- bare Cu2O(111), ordered monolayer of the thiol C10H5F17S (R-SH → RS* + H*, R = 1H,1H,2H,2H-perfluorodecyl, H* on a surface anion): BEEF-vdW on rev-vdW-DF2 geometries (remark: this kind of calculation missed its lab check; a non-stoichiometric surface may be more stable; at one density or more, includes a rearrangement of the surface) surface density that minimises the energy per adsorbed molecule (1.61, 2.15 and 3.23 compared) 1.61 molecules/nm²
- bare (100)-oriented TiN surface, ordered monolayer of the phosphonic acid C18H39O3P (R-PO(OH)2 → RPO3* + H2, R = octadecyl): optB88-vdW on rev-vdW-DF2 geometries (remark: this kind of calculation missed its lab check; at one density or more, includes a rearrangement of the surface) surface density that minimises the energy per adsorbed molecule (3.2, 3.74 and 4.48 compared) 3.20 molecules/nm²
- bare monoclinic HfO2(-111) substrate, ordered monolayer of the thiol C11H24S (R-SH → RS* + H*, R = undecyl, H* on a surface anion): r2SCAN+rVV10 on rev-vdW-DF2 geometries (remark: this kind of calculation missed its lab check; at one density or more, protons moved, so the layer isn't quite the equation's product) preferred areal density based on per-molecule energy (2.29 versus 4.58) 2.29 molecules/nm²
- bare W(110), ordered monolayer of the amine C18H39N (R-NH2 → RNH2*, R = octadecyl): BEEF-vdW on rev-vdW-DF2 geometries (remark: this kind of calculation missed its lab check) surface density that minimises the energy per adsorbed molecule (3.54, 4.04 and 4.72 compared) 4.72 molecules/nm²
- clean Mo(110), ordered monolayer of the carboxylic acid C9H18O2 (R-COOH → RCOO* + ½ H2, R = octyl): r2SCAN+rVV10 on rev-vdW-DF2 geometries (remark: this kind of calculation missed its lab check; at one density or more, a carboxylate has bent over, and binds through its carbon too) surface density that minimises the energy per adsorbed molecule (3.58, 4.09 and 4.77 compared) 3.58 molecules/nm²
- clean Cu(111), ordered monolayer of the thiol C12H10S (R-SH → RS* + ½ H2, R = biphenyl-4-yl): BEEF-vdW on rev-vdW-DF2 geometries (remark: this kind of calculation missed its lab check; without the metal adatoms that real thiolates bind) surface density that minimises the energy per adsorbed molecule (3.64, 4.55 and 5.21 compared) 3.64 molecules/nm²
- (0001)-oriented α-Al2O3 with a hydroxylated surface (15.3 bridging OH sites/nm²), ordered monolayer of the aminosilane C22H49NSi (O-H* + R-SiMe2(NMe2) → O-SiMe2R* + HNMe2, R = octadecyl): BEEF-vdW on rev-vdW-DF2 geometries (remark: this kind of calculation missed its lab check) surface density that minimises the energy per adsorbed molecule (2.04, 2.56 and 3.41 compared) 2.04 molecules/nm²
- α-quartz SiO2(0001) with 9.7 geminal silanols per nm², ordered monolayer of the silanetriol C11H24O3Si (O-H* + R-Si(OH)3 → O-Si(OH)2R* + H2O, R = undec-10-enyl): rev-vdW-DF2 (remark: this kind of calculation missed its lab check; the silanes aren't cross-linked; at one density or more, includes a rearrangement of the surface) preferred areal density based on per-molecule energy (3.25 versus 4.87) 4.87 molecules/nm²